Crystal & Symmetry & System & observed & Theory & Remark & Effective mass of electrons [mₑ] \\
\hline
ordered Hf$_{0.5}$Zr$_{0.5}$Se$_2$ & C2/m & nanosheet, 1-layer-thick film & - & r2SCAN+D3(BJ) & doubtful & 0.35 \\
Bi$_2$Sb$_2$PO$_4$Cl & Cm & - & - & DFT (PBE) & - & 0.45 \\
Sc3AlInN5 & Cm & - & - & DFT (PBE) & - & 0.61 \\
HfPt2S6 & P-31m & - & - & SCAN & - & 1.10 \\
hafnium titanium sulfide Hf$_2$TiS$_6$ & C2/m & - & - & GLLB-SC & doubtful & 0.81 \\
ordered Sb$_2$Se$_{1.5}$Te$_{0.75}$S$_{0.75}$ & - & nanosheet & - & DFT (PBE) & - & 0.28 \\
ordered LuAl$_{0.5}$Ga$_{0.5}$O$_3$ & R3 & - & - & PBE+D3(BJ) & - & 0.37 \\
SnPtS4 & P2/m & - & - & LDA (VWN) & - & 0.45 \\
Rb$_2$SnClI$_5$ & I4mm & - & - & AM05 & - & 0.27 \\
ordered Al$_{0.25}$Ga$_{0.75}$Te$_{0.5}$Se$_{0.5}$ & P3m1 & - & - & DFT-LDA & - & 0.10 \\
CdZnGeO$_4$ & Pmma & - & - & PW91 & - & 0.18 \\
La2ScAlO6 & R-3 & - & - & DFT (PBE) & doubtful & 2.86 \\
chalcopyrite AgGaSe2 & I-42d & - & - & DFT (PBEsol) & doubtful: the gap is so narrow that the bands may be inverted & 0.04 \\
potassium sodium silver selenide K$_2$Na$_3$Ag$_3$Se$_4$ & Cm & - & - & DFT (PBE) & - & 0.25 \\
ScSbSe2Te & R3m & - & - & GLLB-SC & - & 0.41 \\
orthorhombic Sb$_2$Se$_3$ & - & - & electron mass = 2.2 m_e & optB88-vdW & - & 0.34 \\